DFT results

InAlO3 (space group R-3c) by MACE-MPA-0+D3(BJ) (machine-learned potential) -> elastic constant C44 86.65 GPa, Poisson's ratio (Hill average) 0.365, longitudinal speed of sound in a polycrystal 6.481 km/s, transverse speed of sound in a polycrystal 2.992 km/s, elastic Debye temperature 465.2 K
titanium orthosilicate (space group #113) by SevenNet-0 (machine-learned potential) -> elastic constant C44 131.6 GPa
ScMg2Se3F (space group P-6m2) by PET-OMat-S (machine-learned potential) -> elastic constant C44 40.21 GPa, Poisson's ratio (Hill average) 0.287, longitudinal speed of sound in a polycrystal 5.263 km/s, transverse speed of sound in a polycrystal 2.877 km/s, elastic Debye temperature 359.2 K
PbCd2SSe2 (space group #164) by PET-MAD-S 1.6 (machine-learned potential) -> elastic constant C44 30.15 GPa, Poisson's ratio (Hill average) 0.317, longitudinal speed of sound in a polycrystal 3.687 km/s, transverse speed of sound in a polycrystal 1.908 km/s, elastic Debye temperature 220.5 K
Sn2GeSi (space group #115) by PBEsol (remark: doubtful) -> elastic constant C44 37.43 GPa, Poisson's ratio (Hill average) 0.277, Vickers hardness (empirical estimate) 4.528 GPa, longitudinal speed of sound in a polycrystal 4.382 km/s, transverse speed of sound in a polycrystal 2.434 km/s, elastic Debye temperature 266.6 K
MgPb3 (space group #187) by PET-OMat-S (machine-learned potential) -> elastic constant C44 2.76 GPa, Poisson's ratio (Hill average) 0.443, longitudinal speed of sound in a polycrystal 2.277 km/s, transverse speed of sound in a polycrystal 0.728 km/s, elastic Debye temperature 79.54 K
GaAl5P3As3 (space group #156) by GFN1-xTB (tight binding) -> elastic constant C44 26.82 GPa, Poisson's ratio (Hill average) 0.285, Vickers hardness (empirical estimate) 5.040 GPa, longitudinal speed of sound in a polycrystal 5.788 km/s, transverse speed of sound in a polycrystal 3.172 km/s, elastic Debye temperature 377.0 K
magnesium germanium nitride (space group #160) by BLYP -> elastic constant C44 51.07 GPa, Poisson's ratio (Hill average) 0.262, longitudinal speed of sound in a polycrystal 6.904 km/s, transverse speed of sound in a polycrystal 3.922 km/s, elastic Debye temperature 551.8 K
In4GaP2As3 (space group #160) by PET-MAD-S 1.6 (machine-learned potential) -> elastic constant C44 25.34 GPa
InGaAlAs3 (space group #156) by SevenNet-0 (machine-learned potential) -> elastic constant C44 17.85 GPa, Poisson's ratio (Hill average) 0.317, Vickers hardness (empirical estimate) 3.329 GPa, longitudinal speed of sound in a polycrystal 4.173 km/s, transverse speed of sound in a polycrystal 2.161 km/s, elastic Debye temperature 244.4 K
HfTa2C2Si (space group #164) by MACE-MPA-0 (machine-learned potential) -> elastic constant C44 51.25 GPa, Poisson's ratio (Hill average) 0.335, longitudinal speed of sound in a polycrystal 4.955 km/s, transverse speed of sound in a polycrystal 2.469 km/s, elastic Debye temperature 345.6 K
CaZrO2I2 (space group #99) by SevenNet-0+D3(BJ) (machine-learned potential) -> elastic constant C44 14.12 GPa, Poisson's ratio (Hill average) 0.216
Rb2PdC2 (space group #164), with the lattice vectors of K2PdC2 by PET-OMat-S+D3(BJ) (machine-learned potential) -> elastic constant C44 7.90 GPa, Poisson's ratio (Hill average) 0.355
GaNO4 (space group P3121) by MACE-MPA-0 (machine-learned potential) -> elastic constant C44 42.90 GPa, Poisson's ratio (Hill average) 0.284, longitudinal speed of sound in a polycrystal 5.606 km/s, transverse speed of sound in a polycrystal 3.079 km/s, elastic Debye temperature 462.0 K
Ga2TeSe (space group #187) by PBE+D3(BJ) -> elastic constant C44 10.10 GPa
TiSiC2 (space group P63mc) by SevenNet-l3i5 (machine-learned potential) -> elastic constant C44 41.31 GPa